Simulation summary

[detailed balance with unit sticking on r2SCAN+rVV10//rev-vdW-DF2] SiHF₃ adsorbed on the Mo (321) facet (remark: the same calculation in rev-vdW-DF2 missed its lab check on binding energies; some starts fell apart, so it may be short-lived): log10 of the desorption rate constant in s⁻¹ (200 °C) = 10.0, log10 of the desorption rate constant in s⁻¹ (300 °C) = 10.9, log10 of the desorption rate constant in s⁻¹ (400 °C) = 11.4
[RPBE-D3//r2SCAN+rVV10] Si₀.₅Ge₀.₅(100) with OH on each dimer's Si and H on its Ge, on alternate sides of the row, with adsorbed O₂, molecularly adsorbed at 0.82 per nm² (remark: not checked against measurements; the gap nearly closes, so it's sensitive to the cell and method; one random arrangement of the alloy; at best metastable, as a reacted form is lower in r2SCAN+rVV10; a bond of the surface opens): adsorption energy (negative if bound) = -0.36 eV
[RPBE//r2SCAN+rVV10] β-ZrF4(100), reaction Zr* + 4 F* + 2 CO(g) → Zr vacancy + ZrF4(CO)2(g) at a top Zr atom (originally bonded to 6 F), 1.54 nm² cell (remark: not checked against measurements): overall reaction energy per atom removed = 0.51 eV
[PBEsol ΔSCF on r2SCAN+rVV10 geometries] hydroxylated monoclinic HfO2(-111), with 2.3 terminal OH and 2.3 bridging OH per nm², surface O atom (bonded to 3 Hf, and to Si of the adsorbate; 1.3 Å below the adsorbate-free surface's top heavy atom) beside the adsorbed product of the step O-H* + SiPh(OMe)3 → O-SiPh(OMe)2* + MeOH, coverage 0.76 per nm² (remark: its lab check passed, but had no case like this; the product may have lower forms): core-level O 1s binding energy (from the vacuum level of the adsorbate-free surface, calibrated to one measured line) = 535.70 eV, core-level O 1s binding-energy shift (relative to the substrate's own line) = 0.35 eV
[DFT (r2SCAN)] In-doped wurtzite Al₀.₇₅Sc₀.₂₅N with In on 2.08% of cation sites, stress-free, Al₃₅Sc₁₂InN₄₈ SQS supercell, one configuration, monodomain (remark: not checked against measurements): piezoelectric constant e33 = 2.09 C/m², piezoelectric constant e31 = -0.68 C/m², piezoelectric constant e15 = -0.27 C/m², piezoelectric constant e31,f of a clamped film = -1.71 C/m²
[HSE06 on r2SCAN geometries] amorphous indium gallium zinc oxide with an atomic ratio of In:Ga:Zn = 1:1:4, Zn atom (with a share of the trapped electrons; neighbours O at 1.96, 2.05 and 2.18 Å; nearest metal Zn at 2.57 Å; 1.5 Å from the defect) at an O vacancy (charge 0; the missing O was bonded to 1 In and 3 Zn; nearest metals Zn at 1.5 Å, Zn at 1.7 Å, In at 1.9 Å, Zn at 2.5 Å and Zn at 3.6 Å) (remark: such values missed their lab check; a learned potential made the glass): quadrupole coupling C_Q of ⁶⁷Zn = 29.0 MHz, field-gradient asymmetry η = 0.62
[HSE06 on r2SCAN geometries] reduced-density amorphous InGaZnO₄ (ρ = 5.24 g cm⁻³), In atom (neighbours O at 2.06, 2.06, 2.09 and 2.11 Å; nearest metal Zn at 3.24 Å; 5.4 Å from the defect) at an O vacancy (charge +1; the missing O was bonded to 1 In, 1 Ga and 2 Zn; nearest metals In at 1.9 Å, Zn at 2.3 Å, Zn at 2.4 Å, Ga at 2.7 Å and Zn at 3.6 Å) (remark: a learned potential made the glass; this form is never the stable one in HSE06): net s spin on the atom (in its PAW sphere) = 0.005 electrons, net p spin on the atom (in its PAW sphere) = 0.002 electrons, net d spin on the atom (in its PAW sphere) = 0.001 electrons
[PBE0-D3(BJ)//ωB97X-D3(BJ)] gas-phase dissociative ionization e⁻ + RuMeF2 → RuMeF + F⁺ + 2 e⁻ (remark: not checked against measurements): thermochemical threshold energy at 0 K = 22.07 eV